Q: What does HSE give for CaS3 [Aea2] (-0.75% biaxial strain in the (001) plane)?
A: The calculated E_g is 1.9 eV.

Task: estimate the GGA-PBEsol result for YSc2AlN4 [Pm].
Answer: calculated E_g 1.6 eV

Task: estimate the TPSS result for HfAl2Si [I-4m2].
Answer: calculated E_g 0.0 eV

Task: estimate the r2SCAN0 result for AlSiTe3 [C2/m].
Answer: calculated E_g 2.5 eV

Q: What does HSE12 give for TaAu [P4/mmm]?
A: The calculated E_g is 0.0 eV.

In the lab, unstrained Pd (Fm-3m) shows a band gap of 0 eV (a metal, no gap).
Task: estimate the AM05 result for fcc palladium (+0.8% biaxial strain in the (110) plane).
Answer: calculated E_g 0.0 eV

Task: estimate the r²SCAN result for YCu2Ag2Zn2 [Imm2].
Answer: calculated E_g 0.0 eV

Task: estimate the RS-DDH result for BaNiZnF6 [P312].
Answer: calculated E_g 8.9 eV

Q: What does TASK give for CsSrAlI6 [P312]?
A: The calculated E_g is 4.0 eV.

Q: What does HISS+SOC give for CsB3S5 [P1]?
A: The calculated E_g is 4.0 eV.

Task: estimate the DFT-LDA result for Zr6Ga2Al [P-62m].
Answer: calculated E_g 0.0 eV

Q: What does GW (G0W0 from r2SCAN) give for Cd2HgZnS4 [R3m] (+2% uniaxial strain along [1-100])?
A: The calculated E_g is 1.4 eV.

Q: What does HSE give for ordered Sn0.5Si0.5O2 [Pnc2]?
A: The calculated E_g is 4.5 eV.

Q: What does DD-PBE0 give for MgZnRb2F6 [Fm-3m]?
A: The calculated E_g is 11.4 eV.

Q: What does SCAN+rVV10 give for La4TeSe3At4 [Cm]?
A: The calculated E_g is 2.3 eV.

Task: estimate the r²SCAN result for WZrTe4 [R3m].
Answer: calculated E_g 0.0 eV

Q: What does HISS+SOC give for MgPO3 [R-3]?
A: The calculated E_g is 4.4 eV.

Task: estimate the r²SCAN result for K3Cd2Cl7 [I4/mmm] (on the lattice of Rb3Cd2Cl7).
Answer: calculated E_g 3.2 eV

Task: estimate the r²SCAN result for SrCuNiZn2 [Cmcm].
Answer: calculated E_g 0.0 eV

Q: What does GGA-PBEsol give for LuTaSe4 [P2/c]?
A: The calculated E_g is 0.4 eV.

Q: What does GGA-PBEsol give for Na2YInO4 [P2/m]?
A: The calculated E_g is 2.6 eV.

When Ca3N2 (α, anti-bixbyite, Ia-3) is measured, the band gap is 1.55 eV.
Q: What does HSE give for Ca3N2 [P63/mmc]?
A: The calculated E_g is 1.5 eV.

Q: What does SCAN give for Cs3Au3P2 [R-3m]?
A: The calculated E_g is 1.4 eV.

Q: What does MS-PBEl give for BaCaPt2N2 [P-4m2]?
A: The calculated E_g is 0.0 eV.